DFT results

Crystal; Case; Functional; Remark; ¹⁴N quadrupole coupling constant e²qQ/h [MHz]
β-Si3N4; Cr_Si defect, charge -2, spin 2, about Cs symmetry, nucleus: N with 2 Si at 1.66 Å and 1 Cr at 1.96 Å, 1.96 Å from the atom with the most spin; r2SCAN on HSE06 geometries; the sign means little, as η is near 1; -1.35